First-principles data

HSE run on NbTi5C6 (P-3m1) finished: mean density of states in a window of roughly ±0.4 eV centred on EF = 0.158 states/eV per atom, VRH shear modulus G = 212.1 GPa, VRH Young's modulus = 509.8 GPa, elastic stiffness constant C11 = 570.1 GPa, elastic stiffness constant C12 = 143.5 GPa, elastic stiffness constant C13 = 145.8 GPa
GGA-PBEsol run on MnFe2Sn3 (Cmmm) finished: mean density of states in a window of roughly ±0.4 eV centred on EF = 0.742 states/eV per atom, spin polarisation near the Fermi level = -34.37 %, maximum site-projected spin moment = 2.258 μB
GGA-PBEsol run on Ti₃AuN₂ (P6₃/mmc, no. 194) finished: mean density of states in a window of roughly ±0.4 eV centred on EF = 0.573 states/eV per atom, VRH shear modulus G = 94.66 GPa, VRH Young's modulus = 247.8 GPa, elastic stiffness constant C11 = 352.4 GPa, elastic stiffness constant C12 = 127.6 GPa, elastic stiffness constant C13 = 162.5 GPa
AM05 run on MnCN2 (P-6m2), on the lattice of FeCN2 finished: mean density of states in a window of roughly ±0.4 eV centred on EF = 0.467 states/eV per atom, maximum site-projected spin moment = 3.562 μB
MGGAC run on Ca4TaNbAs6 (C2) finished: mean density of states in a window of roughly ±0.4 eV centred on EF = 0.131 states/eV per atom
HSE12s run on ZrNi2B2 (I4/mmm) finished: mean density of states in a window of roughly ±0.4 eV centred on EF = 0.365 states/eV per atom
vdW-DF3-opt1 run on Ti2Mo2Se5Te3 (P3m1), +1% biaxial strain in the (0001) plane finished: mean density of states in a window of roughly ±0.4 eV centred on EF = 0.414 states/eV per atom, strain-induced change in total energy = 1.913 meV per atom, average in-plane stress (tensile positive) = 1.318 GPa
rVV10 run on Zr₃Sc₃Ru₂Pd₄ (I4/mmm, no. 139) finished: mean density of states in a window of roughly ±0.4 eV centred on EF = 0.734 states/eV per atom